{"compound": "SnYb2", "space_group": "P6_3/mmc, #194", "method": "HSE06", "calculated band gap E_g [eV]": 0.0}